Simulation summary

formula, space group, case, method, result
ScPtCo₂, P4/mmm, spins up-up-down-down, HSE06 hybrid DFT, total magnetic moment per atom 0.00 μB per atom
zirconium ditelluride, P6₃mc, -, rev-vdW-DF2, elastic tensor component C33 39.34 GPa; elastic tensor component C44 9.62 GPa; Poisson's ratio (Voigt–Reuss–Hill average) 0.249
NdNi2Al5, Immm, -, MACE-MPA-0 (machine-learned potential), min. optical phonon freq. at Γ (imag. as negative) 86.57 cm⁻¹
TaZn₃, I4/mmm, -, vdW-DF-cx, theoretical band gap E_g 0.00 eV